{"formula": "bare, unpassivated NiSi(010) (space group No. 62, Pnma setting, b shortest)", "case": "surface Ni atom (bonded to 4 Si, and to N of the adsorbate; 0.2 Å above the adsorbate-free surface's top heavy atom) beside intact adsorbed NF3, coverage 0.89 × 10¹⁴ cm⁻²", "xc": "r2SCAN ΔSCF on r2SCAN+rVV10 geometries", "remark": "its lab check passed, but had no case like this; the thin slab distorts; the surface is metastable, as it has a lower form; at best metastable, as a reacted form is lower", "Ni 2p3/2 BE shift from the substrate signal [eV]": -0.72, "Ni 2p3/2 initial-state shift vs. the substrate line [eV]": -0.68, "final-state contribution to the Ni 2p3/2 core-level shift relative to the substrate peak [eV]": -0.04}